BaSiO3 in Pnma, No. 62
functional: HSE
calculated E_g^dir: 5.93 eV

MnOF in Pmn2_1, No. 31
functional: r²SCAN+rVV10
crystal density: 4.63 g cm⁻³
energy of cohesion: 4.81 eV atom⁻¹